## CaInCrS4 [Imma]
DFT (r2SCAN) results
formation energy: -1.25 eV per atom

## GeC6As2H18Cl4 [P21/c]
hybrid DFT (HSE06) results
calculated least direct gap: 4.00 eV

## TaPd [P4/nmm], (001) slab
RPBE results
remark: on (001), nearest to Pd
barrier to splitting gaseous H2 in RPBE: 0.60 eV
transition-state energy for splitting H2 in RPBE: 0.60 eV
energy of H2's fragments side by side in RPBE: -0.22 eV

## NaYO2 [R-3m], (0001) surface
DFT (r2SCAN) results
surface energy: 0.90 J/m²

## Mn3(PO4)2 (manganous phosphate) [P21/c], (10-2) slab
r2SCAN+rVV10 results
surface energy: 0.71 J/m²

## Ti2Ge [Pnma], (012) slab
DFT (r2SCAN) results
surface energy: 1.94 J/m²

## Ca4Au5Ge3 [Cm]
DFT (r2SCAN) results
density: 8.83 g/cm³
energy above competing phases: 2 meV/atom
cohesive energy: 3.87 eV/atom
states at Fermi level: 0.35 per eV per atom

## Ti5Ir [Cmmm]
DFT-PBEsol results
volume: 15.6 Å³ per atom